{"compound": "HfCl4 adsorbed on bare Ru(10-10)", "system": "coverage 1.09 per nm², intact", "method": "r²SCAN+rVV10", "shortest bond length between an Hf atom of the adsorbate and an Ru atom of the surface [angstrom]": 2.56, "shortest bond length between an Cl atom of the adsorbate and an Ru atom of the surface [angstrom]": 2.43, "largest Δd(Hf-Cl) on adsorption [angstrom]": 0.212}